| Crystal | Symmetry | Functional | Result |
|---|---|---|---|
| Cs2Au2NpTe4 | C2/m | r²SCAN+rVV10 | Np local moment 3.62 μB |
| YNb$_2$Pd$_9$ intermetallic | P4/mmm, tetragonal | DFT (r2SCAN) | Nb local moment 0.42 μB |
| Zr6RuCl15 | No. 229 | r²SCAN+rVV10 | Zr local moment 0.07 μB; Ru local moment -0.05 μB |
| KCe$_2$S$_4$ (potassium cerium sulfide) | Fd$\bar{3}$m, cubic | r²SCAN+rVV10 | S local moment -0.02 μB |
| C$_{12}$H$_8$Cl$_2$N$_4$Ni | P2$_1$/c, monoclinic | r²SCAN+rVV10 | Ni local moment 1.59 μB; Cl local moment 0.11 μB |
| Rb4Y3UTe8 | No. 166 | r²SCAN+rVV10 | U local moment 2.81 μB |
| C9H14EuN3O10S3 | P-1 | r²SCAN+rVV10 | Eu local moment 6.00 μB |
| Na$_2$PuSe$_2$S | C2/m, monoclinic | DFT (r2SCAN) | Pu local moment 4.12 μB; Se local moment -0.12 μB; S local moment -0.08 μB |
| LaNi$_3$Pd$_2$ intermetallic | P6/mmm, hexagonal | DFT (r2SCAN) | La local moment -0.07 μB; Ni local moment 0.63 μB; Pd local moment 0.09 μB |
| CeIr$_3$B$_2$ (cerium iridium boride) | P6/mmm, hexagonal | DFT (r2SCAN) | Ce local moment 0.86 μB; Ir local moment -0.04 μB |
| gamma-Co$_2$Zn$_{11}$ | - | DFT (r2SCAN) | Co local moment 0.87 μB |
| K$_2$NpBr$_6$ (potassium neptunium bromide) | P$\bar{3}$1m, trigonal | r²SCAN+rVV10 | Np local moment 2.97 μB |